Formula, Symmetry, System, Theory, Calculated widest gap near the Fermi level [eV], Calculated gap between filled and empty levels [eV]
ordered WS1.5Se0.5, P1, "Te on the S site (site 2 of 3), on 1 of 18 sublattice sites", DD-r2SCANH, 1.539, 1.539